First-principles data

W₂MoS₆ (space group Cm), 2D sheet, 1 layer
functional: r2SCAN+D3(BJ)
electron affinity (EA): 4.10 eV

NiAl3 (space group Pnma), (010) surface, 7.3 Å film
functional: r²SCAN
DOS within ~0.2 eV of EF: 0.439 states/eV per atom